Simulation summary

rhombohedral BiSbTe2S (space group R3m, rhombohedral) by r²SCAN+rVV10 → elastic shear modulus 19 GPa, modulus of elasticity 48 GPa
Ge-III by DFT-r2SCAN → bulk elastic modulus 63 GPa [observed: bulk modulus = 76 GPa (Ge-III, st12, pressure derivative fixed at 5, compression)]